First-principles data

Formula; Space group; Theory; Average DOS within approximately ±0.4 eV of the Fermi level [states/eV per atom]
Au₈Zn₂Sn; C2/m, #12; DFT (PBEsol); 0.276